transition-state theory on HSE06-D3(BJ)//r²SCAN+rVV10 predicts that the reaction N-H* + SiMe2(nOct)(NMe2) → N-SiMe2(nOct)* + HNMe2 (SiMe2(nOct)(NMe2) = (dimethylamino)dimethyl(octyl)silane) on amorphous Si$_3$N$_4$ with surface densities of 4.3 NH$_2$ and 4.3 NH per nm² (2.33 nm² slab cell, gas phase at 10 Pa) (remark: r2SCAN+rVV10 missed its lab check on sticking probabilities; its edge-sharing tetrahedra may be unusually reactive; one patch of a glass that a learned potential made; the slab has a lower form) has an Arrhenius activation energy of the reaction from the adsorbed state at 250 °C of 1.55 eV, a common logarithm of the forward reaction rate coefficient (per second, from the adsorbed state) at 250 °C of -3.7, a log10 of the reverse rate constant in s⁻¹ at 250 °C of -6.4 and a log10 of the reactive uptake coefficient at 250 °C of -13.0. transition-state theory on optB88-vdW//r²SCAN+rVV10 predicts that the reaction O-H* + Ru(EtCp)2 → O-Ru(EtCp)* + EtCpH (Ru(EtCp)2 = bis(ethylcyclopentadienyl)ruthenium) at a full inhibitor layer of butanoic acid (bound by nPrCOOH + OH* → C4H7O2* + H2O; 0.7 per nm²) on methyl-terminated amorphous SiO$_2$ with residual OH (2.8 Si-CH$_3$ and 1.4 OH per nm²), a model of SiOCH (1.45 nm² slab cell, gas phase at 10 Pa) (remark: not checked against measurements; one patch of a glass that a learned potential made; the slab may have a lower form; with estimated vibrations) has an Arrhenius activation energy of the reaction from the adsorbed state at 250 °C of 2.13 eV, a common logarithm of the forward reaction rate coefficient (per second, from the adsorbed state) at 250 °C of -7.3, a log10 of the reverse rate constant in s⁻¹ at 250 °C of 7.7, a −k$_B$ d ln k$_{des}$/d(1/T) of the gaseous product at 250 °C of 1.45 eV, a decadic logarithm of the rate constant for release of the gaseous product from the surface in s⁻¹ at 250 °C of 5.2 and a log10 of the reactive uptake coefficient at 250 °C of -20.3. transition-state theory on optB88-vdW//r²SCAN+rVV10 predicts that the reaction HfCp(OMe)3 → C8H13HfO3* + H* (by C-H scission; HfCp(OMe)3 = (cyclopentadienyl)trimethoxohafnium) at a full inhibitor layer of acetylacetone (enol) (bound by Hacac → C5H7O2* + ½ H2; 2.7 per nm²) on W(110) (clean surface) (1.48 nm² slab cell, gas phase at 10 Pa) (remark: not checked against measurements; with estimated vibrations) has an Arrhenius activation energy of the reaction from the adsorbed state at 250 °C of 1.33 eV, a common logarithm of the forward reaction rate coefficient (per second, from the adsorbed state) at 250 °C of -5.7, a log10 of the reverse rate constant in s⁻¹ at 250 °C of 7.6 and a log10 of the reactive uptake coefficient at 250 °C of -17.6. transition-state theory on r²SCAN+rVV10 predicts that the reaction SiH3(NiPr2) → SiH2(NiPr2)* + H* (SiH3(NiPr2) = (diisopropylamino)silane) at a full inhibitor layer of butanethiol (bound by BuSH → C4H9S* + ½ H2; 5.7 per nm²), less one molecule per cell, on Ru(0001) (clean surface) (1.57 nm² slab cell, gas phase at 10 Pa) (remark: not checked against measurements; from a constrained structure, not a true saddle; the top may be a constrained point on the way into the layer; with estimated vibrations) has an Arrhenius activation energy of the reaction from the adsorbed state at 250 °C of 0.98 eV, a log10 of the prefactor of the reaction from the adsorbed state in s⁻¹ at 250 °C of 12.1, a common logarithm of the forward reaction rate coefficient (per second, from the adsorbed state) at 250 °C of 2.7 and a log10 of the reactive uptake coefficient at 250 °C of -10.9. transition-state theory on rev-vdW-DF2//r²SCAN+rVV10 predicts that the reaction [C6H6N]* + Mo(PhEt)2 → [C6H6N]Mo(PhEt)* + PhEt (Mo(PhEt)2 = bis(ethylbenzene)molybdenum) at a full inhibitor layer of aniline (bound by aniline + OH* → C6H6N* + H2O; 4.5 per nm²), less one molecule per cell, on amorphous Al$_2$O$_3$ surface bearing 7.2 OH groups per nm² (1.11 nm² slab cell, gas phase at 10 Pa) (remark: not checked against measurements; from a constrained structure, not a true saddle; one patch of a glass that a learned potential made; the constraint may raise the top; the slab has a lower form; with estimated vibrations) has an Arrhenius activation energy of the reaction from the adsorbed state at 250 °C of 3.86 eV, a common logarithm of the forward reaction rate coefficient (per second, from the adsorbed state) at 250 °C of -24.9 and a log10 of the reactive uptake coefficient at 250 °C of -37.0. transition-state theory on r²SCAN+rVV10 predicts that the reaction O-H* + Hf(NMe2)4 → O-Hf(NMe2)3* + HNMe2 (Hf(NMe2)4 = tetrakis(dimethylamido)hafnium) at a full inhibitor layer of ethanethiol (bound by EtSH + OH* → C2H5S* + H2O; 3.3 per nm²) on amorphous HfO$_2$ surface bearing 6.7 OH groups per nm² (1.19 nm² slab cell, gas phase at 10 Pa) (remark: not checked against measurements; from a constrained structure, not a true saddle; one patch of a glass that a learned potential made; with estimated vibrations) has an Arrhenius activation energy of the reaction from the adsorbed state at 250 °C of 1.01 eV, a log10 of the prefactor of the reaction from the adsorbed state in s⁻¹ at 250 °C of 15.5, a common logarithm of the forward reaction rate coefficient (per second, from the adsorbed state) at 250 °C of 5.8, a log10 of the reverse rate constant in s⁻¹ at 250 °C of 5.8 and a log10 of the reactive uptake coefficient at 250 °C of -12.5.